DFT results

PBEsol predicts that Co diffusion along the Σ9 (221)[1-10] symmetric tilt grain boundary in fcc Cu (remark: the same calculation in r2SCAN missed its lab check) has a substitutional Co energy relative to the most stable Co site there of 0.00 eV, an E(Co_Cu + V_Cu pair) − E(most stable Co state there) of 0.88 eV and a relative stability of the Co interstitial/interstitialcy (energy above the lowest-energy Co state there) of 0.96 eV.